Computed values

r2SCAN-D4/SMD//B3LYP-D4 gives the aqueous reaction Si(OH)(NH2)3 + H2O2 → NH3 + Si(OH)(NH2)2(OOH) (undissociated molecules at 1 mol/L in pure water, no explicit solvent) (remark: checked against only a few measurements) a Δ_rG(25 °C) of -37.2 kJ mol⁻¹.
HSE06 ΔSCF on r2SCAN geometries gives a Zn atom (with a share of the trapped electrons; neighbours O at 2.03, 2.05 and 2.05 Å; nearest metal Zn at 2.54 Å; 1.27 Å from the defect) at an O vacancy (charge 0; the missing O was bonded to 4 Zn; nearest metals Zn at 1.3 Å, Zn at 1.7 Å, Zn at 1.8 Å, Zn at 2.9 Å and Zn at 3.5 Å) in a-Ga-Zn-O (cation ratio Ga:Zn = 1:5) (remark: not checked against measurements; a learned potential made the glass) a core-electron binding energy shift ΔCEBE of Zn 2p from the Zn mean in the defect-free film of -0.23 eV.
HSE06 hybrid DFT predicts that C substituting for Si close to the interface between SiO₂ and 4H-SiC(1-100) (4H-SiC side of interface 2, 0.3 Å deep, C_3O_1 site) (remark: one site in one model; a metastable level; this method missed its lab check) has an E(+1/0) − E_V in terms of the 4H-SiC valence band edge of 0.19 eV, a thermodynamic charge-transition level ε(+1/0) below the conduction-band minimum of 4H-SiC of 2.95 eV, an E(+1/0) − E_V, with E_V of amorphous SiO₂ of 2.68 eV and an E_C − E_t (+1/0, a-SiO₂) of 4.79 eV.
rev-vdW-DF2 on r2SCAN+rVV10 geometries gives the reaction La-O + H2 → La-H + H-O of one molecule with one La-O bond in non-crystalline La₂Si₂O₇ (lowest located in a site search for this bond type) (remark: barely checked against measurements; a learned potential made the glass; probably about 0.2 eV too low, to judge by coupled cluster on molecules; the search is unsure in glasses with a metal; the attacked bond doesn't fully break) a TS energy (relative to the isolated molecule and bare glass) of 0.42 eV.
DFT (PBEsol) gives Mo randomly substituted for Ta in tantalum metal (Ta) (Im-3m, cubic) (12.0 defects per 100 lattice sites) a calculated density of 16.5 g cm⁻³ and a volume dilatation referred to a perfect lattice of as many sites (uncertain by no less than 0.5 percentage points) of -1.8 %.
PBE0-D3(BJ) on r2SCAN+rVV10 geometries predicts that the reaction Ge-O + HBr → Ge-Br + H-O of one molecule with one Ge-O bond in non-crystalline GeO₂ (attack on Ge bonded to 4 O, cleaving one typical 1.74 Å bond to O that bridges 2 Ge at 127°) (remark: a learned potential made the glass) has a calculated E_LUMO − E_HOMO at Γ for the starting cell without the molecule of 6.01 eV and a calculated zone-centre energy gap of the cell before the neighbouring molecule reacts of 4.80 eV.
r2SCAN+rVV10 gives a 6-layer stack of WS2 in AbA CaC AbA BcB AbA BcB stacking (sites lettered from the bottom, anions in capitals) (remark: not checked against measurements) a VBM at Γ relative to the vacuum level above of -5.343 eV, a fraction of the VBM probability density in layer 1 from the bottom of 1 %, a fraction of the VBM probability density in layer 2 from the bottom of 8 %, a fraction of the VBM probability density in layer 3 from the bottom of 25 %, a fraction of the VBM probability density in layer 4 from the bottom of 38 % and a fraction of the VBM probability density in layer 5 from the bottom of 23 %.
RPBE on rescaled r2SCAN geometries gives cleavage along the (111) plane of hafnium mononitride (HfN) (Fm-3m, cubic) (cleaved with a step, in-plane cell dimensions 3.20 × 5.54 Å) (remark: not checked against measurements; may be of another magnetic state) a relaxed work of separation W_sep for the lowest-energy structure found with r2SCAN (both surfaces combined) of 4.11 J m⁻².
r2SCAN molecular dynamics gives the recoil ejection of ZnF from the surface of fluorinated wurtzite ZnO(0001), with 5.6 bridging F per nm² (single trajectory, E_recoil = 6.233 eV, ZnF with its bridging ligands kicked collectively along the outward normal, 3 Zn–O + 1 Zn–F + 2 F–Zn bonds to the surface, Zn depth 1.10 Å below the top atom, cell area 1.08 nm², 0 K, leaving fragment = kicked atoms + ligands still attached − any lost) (remark: may be off, as the trajectory didn't conserve energy well) a Δz of the departing fragment at 198.92 fs of 3.51 Å.
HSE06 hybrid DFT gives the In-vacancy pair (In_Ga–V_N) in alpha-gallium(III) nitride (lowest-energy structure taken separately for each charge) (remark: not checked against measurements) a lowest principal elastic dipole moment at charge +1 and E_F = E_v (positive sign: defect expands the lattice) of 3.3 eV, an intermediate principal value of the elastic dipole tensor (positive = expansive) for charge state +1, Fermi level at the VBM of 6.7 eV and a largest principal elastic dipole component, q = +1, Fermi level referenced to and set at the VBM (positive sign for lattice dilation) of 7.7 eV.
HSE06 ΔSCF on r2SCAN+rVV10 geometries gives a Cl atom (bonded to Hf; one of 4 alike) of intact adsorbed HfCl4 on Ge(100)-(2×1), with one OH and one H on each dimer, and every OH on the same side of the row (coverage 0.78 per nm²) (remark: its lab check passed, but had no case like this; at best metastable, as a reacted form is lower) a BE(Cl 2p3/2) relative to E_vac of the surface prior to adsorption (single-line experimental calibration) of 203.05 eV.
harmonic transition-state theory on rev-vdW-DF2 gives the dissociation step O₂(a) → 2 O(a) on Rh(211) bearing an adlayer of 1.7 EtCp per square nanometre (periodic surface cell of 1.78 square nanometres) (remark: this method missed its lab check on clean surfaces' barriers; it may split as it lands) a log10 of the forward rate coefficient in s⁻¹ at 200 °C of 11.5, a log10 of the forward rate coefficient in s⁻¹ at 300 °C of 11.8 and a log10 of the forward rate coefficient in s⁻¹ at 400 °C of 12.0.
PBEsol ΔSCF on HSE06 geometries predicts that a Si atom (bonded to 2 Si at 2.35 Å and 1 Ge at 2.55 Å; 2.0 Å from the defect's centre; 7.9 Å into the Si0.75Ge0.25 from the interface) at a Si vacancy (charge 0; 8.9 Å into the Si0.75Ge0.25 from the interface) in a stack of SiO₂-capped Si₀.₇₅Ge₀.₂₅(001) pseudomorphically strained to silicon (remark: atoms' shifts narrowly missed their lab check; one small model of the interface; the alloy is an ordered stand-in; the frozen core made Si's shifts 12% too large in test molecules) has a final-state (screening) contribution to the Si 2p binding energy shift relative to the same atom in the defect-free structure of -0.45 eV.
r2SCAN+rVV10 predicts that the band of the symmetric C-H stretch of CH3 bonded to N (2 modes per cell) at the reacting site after the step N-Hf(NH2)(NMe2)2* + NH3 → N-Hf(NH2)2(NMe2)* + HNMe2 (earlier: Hf(NMe2)4 binds at N-H and loses NMe2 as HNMe2, then NH3 replaces the grafted group's NMe2 with NH2, releasing HNMe2) on β-Si₃N₄(0001) covered with NH₂ (6.0 nm⁻²) and NH (6.0 nm⁻²) (slab model with a cell area of 1.5 nm²) (remark: such values missed their lab check in r2SCAN+rVV10; the product may have lower forms) has a min. harmonic freq. in the band of 2900 cm^-1 and a harmonic wave number of the uppermost mode in the band of 2919 cm^-1.
RPBE predicts that Au grain-boundary diffusion in the Σ = 11 (113)[1-10] symmetric tilt GB of FCC Cu (remark: the same calculation in r2SCAN missed its lab check) has a substitutional Au energy relative to the most stable Au site there of 0.00 eV and an energy of substitutional Au paired with an Cu-site vacancy, relative to the lowest-energy Au state there of 0.71 eV.
spin-polarized r2SCAN+rVV10 on geometries relaxed without spin predicts that (001)-oriented polar orthorhombic HfO₂ (space group Pca2_1) between short-circuited titanium-terminated TiN(111) electrodes (8 cation planes thick, rock-salt TiN strained to fit the film, abrupt single-domain model, polarization counted from cubic fluorite, with 1 O added for each outermost cation at its top interface, polarized toward the top interface) (remark: the same calculation in HSE06 missed its lab check) has an n-type Schottky barrier with polarisation pointing away from the interface of 1.08 eV, a Φ_n (P pointing toward the interface) of 0.81 eV, a hole Schottky barrier height with polarization pointing away from the interface of 3.88 eV and a φ_Bp at the interface where P points from the film into the electrode of 4.15 eV.
rev-vdW-DF2 predicts that Al(CH3)3 adsorbed on Ru(0001) precovered with 9.8 O per nm² (1.02 nm² cell) (remark: this method missed its lab check on clean surfaces; an adsorbed state may be short-lived) has a binding energy to the surface (negative if bound) of -1.47 eV and a shift in adsorption energy vs. the clean surface (positive if weaker) of 0.40 eV.
optB86b-vdW on r2SCAN geometries predicts that Si-site Cr in tantalum disilicide (TaSi₂) (P6₂22, hexagonal) (remark: not checked against measurements) has a Cr impurity formation energy, referenced to bulk Cr and bulk Si of 1.73 eV.
harmonic transition-state theory on r2SCAN+rVV10//rev-vdW-DF2 gives the Langmuir–Hinshelwood step SiH₄* + Br* → SiH₃* + HBr* on Br-precovered (7.4 Br per nm²), Si-terminated Mo₃Si(110) (periodic surface cell of 1.35 square nanometres) (remark: the same calculation in rev-vdW-DF2 missed its lab check on clean surfaces' barriers; the barrier may be too high, as the path starts above the reactants' lowest state; the layer rearranges into a higher form than its reference, and a lower one may exist; only an estimate, as no saddle converged) a log10(k_f/s⁻¹) at 200 °C, per site at unit coverages of -25.8, a log10(k_f/s⁻¹) at 300 °C, per site at unit coverages of -19.5 and a log10(k_f/s⁻¹) at 400 °C, per site at unit coverages of -15.0.
HSE06 hybrid DFT gives the Ga-Ge pair (Ga_Si–Ge_Si) in alpha-quartz silicon dioxide (charge +1, spin 1, about C1 symmetry, nucleus: Ga with 4 O at 1.73 to 1.95 Å, part of the defect, 1.95 Å from the atom with the most spin) (remark: the isotropic part lacks core polarization) a gallium-69 contact hyperfine constant of -71.3 MHz and a dipolar hyperfine coupling T(⁶⁹Ga) (A∥ = A_iso + 2T) of 1.19 MHz.
TASK gives a Si vacancy plus 2 H atoms near the interface of HfO₂ on an Si(001) substrate (top interface HfO₂/Si(001), no. 1, 3.1 Å on the Si side) (remark: one site in one model; one charge is only metastable; the passivant doesn't stay bonded at the defect; includes a wider rearrangement of the stack; its rebonding leaves an atom further out short of a bond; its depth differs with its charge; the same calculation in HSE06 missed its lab check) an energy of the +4/0 charge transition level above the valence-band maximum of silicon of -0.06 eV.
a mean-field microkinetic model on rev-vdW-DF2 (worse than guessing on published processes) predicts that Pt(111) surface under thermal ALD of Pt with PtF₆, CH₃CH₂I and H₂ supplied in turn (doses: 10 Pa for 2 s then 100 Pa for 10 s then 100 Pa for 10 s, with 5 s purges) (remark: this model missed its lab check; no growth of Pt; that may be false, as this functional puts deposition too far uphill) has a net number of Pt atoms deposited per unit area per cycle at 200 °C of 0.00 atoms/nm² and a net number of Pt atoms deposited per unit area per cycle at 300 °C of -0.013 atoms/nm².
r2SCAN meta-GGA predicts that an In atom (bonded to 6 O; 3.83 Å from the defect) at interstitial H (charge -1; as H on metal; nearest metals In at 1.7 Å, Zn at 2.2 Å, Ga at 3.0 Å, In at 3.1 Å and In at 3.5 Å) in amorphous 10:1:1 indium-gallium-zinc oxide (remark: not checked against measurements; a learned potential made the glass; usually not the lowest form at this charge; includes a lasting rearrangement of the glass; without the cell's charged background, about 0.2 eV higher per unit of positive charge; with the core hole its sign may differ) has a ΔE_B(In 1s, initial state) with respect to the pristine-film In average of -0.05 eV and an In 1s binding energy shift in the initial-state approximation, relative to the same atom without the defect of -0.03 eV.
r2SCAN+rVV10 gives Pca2₁ ZrO₂ with 3.12% V on cation sites and 1.56% N on anion sites (fully relaxed, single Zr₃₁VO₆₃N SQS) a Z*(V), mean of 4.75 e, a Z*(Zr), mean of 5.39 e, a Z*(O), mean of -2.69 e and a Z*(N), mean of -2.31 e.